First-principles data

According to DFT (r2SCAN), an O atom (bonded to 1 Ga and 2 Zn at 1.83 to 1.93 Å) in InGaZnO₄ in the amorphous state (quenched, defect-free, sample ID 6) (remark: such values missed their lab check; a learned potential made the glass) has a ¹⁷O QCC (C_Q) of 2.75 MHz and an EFG asymmetry parameter η of 0.10.